a vacancy of Ge in free-standing monolayer GeSe (puckered) by dielectric-dependent range-separated hybrid r2SCAN (remark: an unsure charge correction; a charge is only barely stable; such values missed their lab check) -> charge-state transition level (0/+2) referenced to the VBM 0.02 eV, charge-state transition level (0/+2) under the CBM 2.63 eV, position of the +2/0 defect transition level relative to E_vac -5.49 eV
AlH(CH3)F* → AlHF* + CH3* on Al/Ir-terminated IrAl(110) by harmonic transition-state theory on r2SCAN+rVV10//rev-vdW-DF2 (remark: the same calculation in rev-vdW-DF2 missed its lab check on barriers) -> log10 of the reaction probability per gas-surface collision at 300 °C 0.0
amorphous SiO2 with 4.1 OH per nm², Hf atom (in H2HfO2; bonded to 2 O, and to 3 O of the surface) of the adsorbed product of the step O-H* + O-Hf(OH)3* → (O)2Hf(OH)2* + H2O (earlier: HfCl4 binds at O-H and loses Cl as HCl, then H2O replaces the grafted group's Cl with OH, releasing HCl (three times)), coverage 0.69 per nm² by PBEsol ΔSCF on r2SCAN+rVV10 geometries (remark: not checked against measurements; one small patch, and a learned potential made the glass; the surface is metastable, as it has a lower form; the product may have lower forms; less sure for a transition metal in a compound) -> Hf 4f7/2 chemical shift referenced to the hafnium atom bonded to 4 Cl in the free HfCl4 molecule -1.17 eV
diamond cubic Si in Fd-3m, interstitial C next to interstitial O, charge +1, spin 1/2, about Cs symmetry, nucleus: O with 3 Si at 1.77 to 1.84 Å, part of the defect, 2.53 Å from the atom with the most spin by PBEsol on HSE06 geometries (remark: sensitive to the k-mesh) -> a_iso(¹⁷O) 1.18 MHz, b(¹⁷O) in A∥ = a + 2b 0.12 MHz, ¹⁷O quadrupole coupling constant 5.66 MHz, Voronoi spin population of the atom 0.001 electrons
adlayer of Cp on Al-terminated γ-TiAl(110), lateral cell area: 1.83 nm² by rev-vdW-DF2 (remark: not checked against measurements; the surface itself rearranges) -> mean formation energy per adsorbate at 4.9 per nm², against CH4(g) and H2(g) 5.94 eV
the reaction cyclo[CH2CHCHCHCHCH]* → C6H6* + H* on N/Ti-terminated TiN(100) by r2SCAN+rVV10//rev-vdW-DF2 (remark: not checked against measurements) -> reaction energy E_rxn, non-interacting separate adsorbates 0.26 eV
Cu(111)-supported Ru6 cluster, most stable 3D or vertical isomer by r2SCAN+rVV10 (remark: its magnetic state differs between methods) -> min. d(Ru–Ru), intracluster 2.42 Å, d_min(Cu_surf) 2.47 Å, cluster net charge from Bader analysis 0.11 e, net spin magnetisation of the cluster by Hirshfeld partitioning 11.4 Bohr magnetons, adhesion energy relative to the free cluster frozen in its supported geometry (positive = bound) 11.36 eV
W(CO)5 adsorbed on W(110) by rev-vdW-DF2 -> shortest W-W bond length at the adsorbate/surface interface 2.63 Å, nearest-neighbour C_ads–W_surf distance 2.03 Å, nearest-neighbour O_ads–W_surf distance 2.03 Å, longest intra-adsorbate W-C bond length 2.65 Å, longest intra-adsorbate C-O bond length 1.35 Å, longest intra-adsorbate W-O bond length 2.25 Å
free pair of neutral oxygen atoms, state: lowest found, energy reference: free atoms by scalar-relativistic LDA (remark: not checked against measurements) -> interatomic potential at 0.3 Å 681.9 eV, interatomic potential at 0.35 Å 475.4 eV, interatomic potential at 0.4 Å 331.3 eV, interatomic potential at 0.45 Å 230.6 eV, interatomic potential at 0.5 Å 160.6 eV, interatomic potential at 0.6 Å 76.79 eV
δ-NbNi3, axes a < c < b by r2SCAN + Boltzmann transport with electron-phonon scattering (remark: this method missed its lab check on Hall coefficients for a constant mean free path; so anisotropic that a polycrystal's value can lie far from the mean) -> ordinary R_H at 295 K (H ∥ a, low-field limit, negative if electron-like) 7.50 ×10⁻¹⁰ m³/C, low-field Hall coefficient R_0 for H ∥ b at T = 295 K 5.61 ×10⁻¹⁰ m³/C, weak-field ordinary Hall constant at 295 K for a c-axis field (positive if hole-like) 2.92 ×10⁻¹⁰ m³/C, direction-averaged ordinary low-field Hall coefficient R_H at 295 K (negative for electrons) 5.35 ×10⁻¹⁰ m³/C, phonon-limited μ_H at 295 K (from directional averages) 22 cm²/(V s)
hexagonal La2O3 in P-3m1, Bi on La's site, in its lowest form at each charge by hybrid DFT (HSE06) (remark: not checked against measurements) -> lowest diagonal component of the elastic dipole tensor in its principal axes, for charge state +2 and a Fermi level at the valence band edge (positive if it swells the crystal) -1.3 eV, P_2 (principal elastic dipole components ordered P_1 ≤ P_2 ≤ P_3, positive = expansive), q = +2, E_F = E_VBM -1.2 eV, P_max(q = +2, E_F = E_VBM), largest eigenvalue of the elastic dipole tensor (positive = expansion) 6.7 eV
tetragonal ZrO2 (P42/nmc) with cation sites 6.25% occupied by La and O sites 1.56% vacant for compensation and 1.56% vacant uncompensated, fully relaxed, single Zr30La2O62 SQS by DFT (r2SCAN) (remark: not checked against measurements) -> pseudocubic short-axis length 5.126 Å, median of the three pseudocubic lattice parameters 5.133 Å, longest pseudocubic lattice constant 5.253 Å
Zn(C2H5)F_ads on ruthenium (0001) by optB88-vdW//rev-vdW-DF2 (remark: the same calculation in rev-vdW-DF2 missed its lab check) -> adsorption energy E_ads (negative = bound) -1.52 eV, ΔE_form (ref. Zn(s), CH4(g), HF(g), H2(g)) 0.17 eV
GaInO4Zn in R3m, Be_Zn center, ordered structure, neutral charge state by hybrid DFT (HSE06) -> Be self-force constant along the softest principal axis 9.5 eV/Å², on-site force constant of Be along the intermediate principal axis 9.5 eV/Å², largest eigenvalue of the on-site force-constant matrix of Be 10.0 eV/Å²
Mo2N(001) slab (β phase, Mo/N termination) with NH3 adsorbed by optB88-vdW//rev-vdW-DF2 (remark: the same calculation in rev-vdW-DF2 missed its lab check; the program warned about an electronic state) -> adsorption energy E_ads (negative = bound) -1.30 eV
ZrO2:Sn (Pca2₁, Sn on 6.25% of cation sites), fully relaxed, single Zr30Sn2O64 SQS by DFT-LDA (remark: not checked against measurements) -> unit-cell dimension a 5.217 Å, lattice parameter b 5.014 Å, cell length c 5.033 Å
bare, unpassivated (0001) surface of the α polymorph of Al2O3, C atom (bonded to O and 2 C) of intact adsorbed hexafluoroacetylacetone (enol), adsorbate coverage of 0.73 per nm² by r2SCAN on r2SCAN+rVV10 geometries (remark: at best metastable, as a reacted form is lower; a bond of the surface opens) -> initial-state Bader charge of C (no core hole) 0.48 e, Q_Bader of C (final state, incl. core-hole charge) -0.51 e, core-hole-induced increase in the adsorbate's Bader electron count (overestimates CT) 0.23
m-Hf0.5Zr0.5O2 (011) slab in vacuum (P21/c, 8 cation layers), layered Hf/Zr ordering, 5 adsorbed H2O per face, 38 Å² surface cell by r2SCAN+rVV10 (remark: this method missed its lab check) -> surface energy per unit area (mean of both faces, relative to the crystal and free H2O at 0 K) -0.84 J/m2, mean H2O uptake energy per molecule, relative to the adsorbate-free film (negative if downhill) -1.282 eV
SiCl adsorbed on Si-terminated NbSi2(10-12) by r2SCAN+rVV10//rev-vdW-DF2 (remark: the same calculation in rev-vdW-DF2 missed its lab check) -> formation energy E_f with respect to gaseous SiH4, HCl and H2 -1.68 eV
HBr adsorbed on bare Ir(111), coverage 0.98 per nm², reacted: split into Br (on Ir) and H (on Ir), 1 Br-H bond opened by rev-vdW-DF2 (remark: the same calculation in r2SCAN+rVV10 missed its lab check; other products may be lower) -> adsorption energy with surface reaction, referenced to the gas-phase molecule (exothermic negative) -1.77 eV
gas-phase dissociation Et2O → CH3CH2OCH2CH2 + H, parent molecule: diethyl ether by CCSD(T)//ωB97X-D3(BJ) (remark: not checked against measurements) -> BDE at 0 K 4.33 eV
H interstitial (H_i) near the interface, o-Hf0.5Zr0.5O2(100) on a-SiO2, within amorphous SiO2, 2.7 Å off interface 2, attached to 1 O in charge state q = +1, to 1 Si and 1 Zr in charge state q = -1 by HISS (remark: one site in one model; one charge is only metastable; the same calculation in HSE06 missed its lab check) -> position of the +1/0 level above the valence-band top of orthorhombic Hf0.5Zr0.5O2 7.20 eV
a-InZnO (In:Zn = 1:2), O atom (neighbours In at 2.15 Å (which has 4 O), In at 2.17 Å (5 O), In at 2.23 Å (4 O); 4.99 Å from the defect) with the most spin in its sphere at an O vacancy (charge +1; the missing O was bonded to 2 In and 2 Zn; nearest metals Zn at 2.1 Å, Zn at 2.2 Å, In at 2.3 Å, In at 2.6 Å and Zn at 3.3 Å) by LAK on r2SCAN geometries (remark: a learned potential made the glass; it may ionize in a larger cell; this form is never the stable one in HSE06) -> s-projected atomic spin population (PAW sphere) 0.013 electrons, p-electron spin moment of the atom within its PAW sphere 0.138 electrons
adsorbate-free Rh (111) facet, C atom (bonded to 3 H and Si; C-Si 1.86 Å; one of 5 alike) of intact adsorbed SiMe3(NHSiMe3), adsorbate coverage of 1.01 per nm² by r2SCAN ΔSCF on r2SCAN+rVV10 geometries (remark: not checked against measurements; at best metastable, as a reacted form is lower) -> core-level C 1s binding-energy shift (relative to C bonded to 3 H and Si in gaseous SiMe3(NHSiMe3), after adding the adsorbate-free surface's work function) -0.77 eV, initial-state part of the C 1s shift (relative to C bonded to 3 H and Si in gaseous SiMe3(NHSiMe3), after adding the adsorbate-free surface's work function) 0.87 eV, final-state (screening) part of the C 1s shift (relative to C bonded to 3 H and Si in gaseous SiMe3(NHSiMe3), after adding the adsorbate-free surface's work function) -1.64 eV
m-HfO2 (010) slab in vacuum (P21/c, 5 cation layers), zero adsorbate coverage by one-shot HSE06 on r2SCAN+rVV10 orbitals and geometries (remark: this method missed its lab check; it may have no barrier to the lower form; only metastable; the k-mesh can miss a band edge) -> IE from the bulk valence band edge (higher-E_vac face) 9.00 eV, ionisation potential from the bulk valence band maximum at the lower-vacuum-level face 8.93 eV
reaction CH* → C* + H* on Si-terminated C54-TiSi2(111) by r2SCAN+rVV10//rev-vdW-DF2 (remark: not checked against measurements; the surface itself rearranges) -> reaction energy E_rxn, non-interacting separate adsorbates 0.21 eV
reaction Mo((CH3)3CN)(N(CH3)2)* → Mo((CH3)3CN)* + N(CH3)2* on Si-terminated Mo3Si(110) by harmonic transition-state theory on RPBE//rev-vdW-DF2 -> log10 k_fwd (s⁻¹) at 200 °C 1.3, log10 k_fwd (s⁻¹) at 300 °C 3.3, log10 k_fwd (s⁻¹) at 400 °C 4.7, log10 k_b (s⁻¹ per site, unit coverages) at 300 °C 7.8
Zn single atom + V_S(top) in free-standing 1H-MoS2 monolayer, as adsorbed, incident from above, supercell with 80 atoms in the sheet by r2SCAN+rVV10 -> energy of the highest occupied state referenced to the atom-side vacuum level -5.52 eV, LUMO energy relative to the vacuum level on the atom's side -4.72 eV
cubic Laves phase Al2Lu, r²SCAN geometry by r2SCAN+SOC -> ballistic conductance per unit area across the (001) plane 0.510 ×10¹⁵ S/m², ballistic conductance per unit area across the (110) plane 0.527 ×10¹⁵ S/m², ballistic conductance per unit area across the (111) plane 0.535 ×10¹⁵ S/m²
reconstructed clean β-Si3N4(0001) surface after replacement of 1.3 N atoms per nm² with 3 Cl each, reaction N(surface) + 3 HCl(g) → 3 Cl(surface) + NH3(g), A = 1.50 nm² per surface cell by RPA@PBEsol//r2SCAN+rVV10 (remark: not checked against measurements; a rebuilt layer, which a real surface needn't reach; its edge-sharing tetrahedra may be unusually reactive) -> mean reaction energy between zero coverage and this coverage -7.07 eV
O2Zr in P4_2/nmc, Al_Zr center, chemical potentials referenced to the elemental phases by rev-vdW-DF2 with HSE06 band edges (remark: not checked against measurements) -> formation energy ΔE_f with the Fermi level at the center of the bandgap 2.77 eV, favored charge state for the Fermi level at the gap center -1 e
an isolated pair of neutral Ba and Re atoms, lowest electronic state found, relative to the separate atoms by scalar-relativistic CCSD(T) (remark: not checked against measurements; lacks spin-orbit coupling, which matters here) -> interatomic potential at 2 Å 2.592 eV, interatomic potential at 2.2 Å 0.412 eV, interatomic potential at 2.4 Å -0.205 eV